DFT results

formula  system  functional  remark  infrared intensity (per cell, summed over both in-plane directions) [km/mol]
hydroxylated (101) face of α-cristobalite SiO2 with 4.9 OH nm⁻² present as single silanols  band of the O-H stretch of weakly hydrogen-bonded OH bonded to Si (2 modes per cell) at the reacting site before the step O-HfCl3* + MeNH2 → O-HfCl2(NHMe)* + HCl (earlier: HfCl4 binds at O-H and loses Cl as HCl), 1.6 nm² supercell  DFT (PBEsol)  not checked against measurements; rough, from few k-points  640